When Mg2PdAl [F-43m] is calculated with DFT-PBEsol, the density of electronic states g(E) within roughly 0.2 eV on either side of the Fermi level is 0.250 states/eV per atom, the mean Fermi speed is 10.38 10⁵ m/s, the Hill-averaged shear modulus G_H is 28.28 GPa, the aggregate Young's modulus Y (VRH) is 76.58 GPa, the C11 is 96.73 GPa and the C12 is 82.98 GPa.
When η-diiron carbide (-1.5% biaxial strain in the (100) plane) is calculated with DFT-PBEsol, the calculated band gap is 0.0 eV.
We ran DFT-PBE on BAl3N4 [Pm] and found that its formation enthalpy is -1.2 eV/atom.
We ran DFT-r2SCAN on BeZn3S4 [P3m1] (+2% biaxial strain in the (11-20) plane, other dimensions held) and found that its average nearest-neighbour interatomic distance is 2.274 Å, its shortest Be–neighbor distance in the first coordination shell is 2.134 Å and its distance from beryllium to the furthest atom in its first coordination sphere is 2.289 Å.